DFT results

Zn2Cd2TeSe3 (R3m, no. 160) was studied in PET-OMAD-S (machine-learned potential) (remark: doubtful: the cell and its end members may not have kept one structure), where its energy relative to the composition-weighted average of CdZnSe2 and CdZnTe2 in their R3m forms equals 1.031 meV atom⁻¹.

ZnCdTeSe (R3m, no. 160) was studied in SCAN (remark: doubtful: it includes the strain energy of another functional's geometry), where its energy relative to the composition-weighted average of CdZnSe2 and CdZnTe2 in their R3m forms equals -13.15 meV atom⁻¹.